formula & system & theory & remark & result \\
\hline
3C-SiC (space group F-43m) doped with 1.8×10²¹ cm⁻³ Bi occupying 3.7% of the C sites & periodic array of neutral dopants, at the undoped r2SCAN lattice, no spin-orbit coupling & TASK on r²SCAN geometries & not checked against measurements & number of free electrons per dopant atom 1 \\
phosphorus-doped SiGe (F-43m) with a dopant concentration of 7.3×10²⁰ atoms/cm³ (3.12% of the silicon replaced) & ordered alloy, periodic array of neutral dopants, at the undoped r2SCAN lattice, no spin-orbit coupling & HSE06 on r²SCAN geometries & not checked against measurements & number of free electrons per dopant atom 1; calculated undoped band-gap energy E$_{g0}$ 1.091 eV \\
3C-SiC (space group F-43m) doped with 3.0×10²¹ cm⁻³ As occupying 6.25% of the C sites & periodic array of neutral dopants, at the undoped r2SCAN lattice, no spin-orbit coupling & TASK on r²SCAN geometries & not checked against measurements & number of free electrons per dopant atom 1 \\
bismuth-doped SiGe (F-43m) with a dopant concentration of 2.2×10²⁰ atoms/cm³ (0.926% of the silicon replaced) & ordered alloy, periodic array of neutral dopants, at the undoped r2SCAN lattice, no spin-orbit coupling & LAK on r²SCAN geometries & not checked against measurements & number of free electrons per dopant atom 1 \\
InGaZnO4 (R3m) with Ti on 6.25% of the Zn sites (7.7×10²⁰ cm⁻³) & crystal with Ga and Zn in separate layers, periodic array of neutral dopants, at the undoped r2SCAN lattice, no spin-orbit coupling & r2SCAN & not checked against measurements & number of free electrons per dopant atom 2 \\
3C-SiC (space group F-43m) doped with 1.8×10²¹ cm⁻³ As occupying 3.7% of the C sites & periodic array of neutral dopants, at the undoped r2SCAN lattice, no spin-orbit coupling & HSE06 on r²SCAN geometries & not checked against measurements & number of free electrons per dopant atom 1; calculated undoped band-gap energy E$_{g0}$ 2.224 eV \\
InGaZnO$_{4}$:H (R3m, 2.78% substitution on the O site, [H] = 1.4×10²¹ cm⁻³) & crystal with Ga and Zn in separate layers, periodic array of neutral dopants, site beside 1 Ga and 3 Zn, at the undoped r2SCAN lattice, site symmetry m, no spin-orbit coupling & LAK on r²SCAN geometries & not checked against measurements & number of free electrons per dopant atom 1 \\
GaN (P63mc) with S on 1.39% of the N sites (6.1×10²⁰ cm⁻³) & periodic array of neutral dopants, at the undoped r2SCAN lattice, no spin-orbit coupling & r2SCAN & not checked against measurements & number of free electrons per dopant atom 1 \\
ZnO (P63mc) with Al on 1.39% of the Zn sites (5.9×10²⁰ cm⁻³) & periodic array of neutral dopants, at the undoped r2SCAN lattice, no spin-orbit coupling & r2SCAN & not checked against measurements & number of free electrons per dopant atom 1 \\
GaAs (F-43m) with S on 6.25% of the As sites (1.4×10²¹ cm⁻³) & periodic array of neutral dopants, at the undoped r2SCAN lattice, no spin-orbit coupling & r2SCAN & not checked against measurements & number of free electrons per dopant atom 1 \\
silicon-doped InAs (F-43m) with a dopant concentration of 5.6×10²⁰ atoms/cm³ (3.12% of the indium replaced) & periodic array of neutral dopants, at the undoped r2SCAN+rVV10 lattice, no spin-orbit coupling & HSE06 on r²SCAN geometries & not checked against measurements & number of free electrons per dopant atom 1; calculated undoped band-gap energy E$_{g0}$ 0.381 eV \\
InGaZnO$_{4}$:W (R3m, 11.1% substitution on the In site, [W] = 1.4×10²¹ cm⁻³) & crystal with Ga and Zn in separate layers, periodic array of neutral dopants, at the undoped r2SCAN lattice, site symmetry m, no spin-orbit coupling & LAK on r²SCAN geometries & not checked against measurements; one dopant per cell can't show mixed charge states; dopant states pin the Fermi level, so the carrier count is an estimate & number of free electrons per dopant atom 0.35 \\
cubic In$_{2}$O$_{3}$ (Ia-3) doped with 1.9×10²¹ cm⁻³ H (4.17% of the O sites) & periodic array of neutral dopants, at the undoped r2SCAN lattice, no spin-orbit coupling & TASK on r²SCAN geometries & not checked against measurements & number of free electrons per dopant atom 1 \\
bismuth-doped Si$_{3}$Ge (P-4m2) containing 7.5×10²⁰ cm⁻³ of substitutional Bi_Ge (6.25% of that sublattice) & ordered alloy, periodic array of neutral dopants, at the undoped r2SCAN lattice, no spin-orbit coupling & r2SCAN & not checked against measurements & number of free electrons per dopant atom 1 \\
P6₃mc phase of ZnO with 1.39% of its oxygen atoms replaced by fluorine (5.9×10²⁰ cm⁻³) & periodic array of neutral dopants, at the undoped r2SCAN lattice, no spin-orbit coupling & r2SCAN & not checked against measurements & number of free electrons per dopant atom 1 \\
cubic SiC (3C, F-43m) doped with 4.5×10²⁰ cm⁻³ As (0.926% of the Si sites) & periodic array of neutral dopants, at the undoped r2SCAN lattice, no spin-orbit coupling & LAK on r²SCAN geometries & not checked against measurements & number of free electrons per dopant atom 1 \\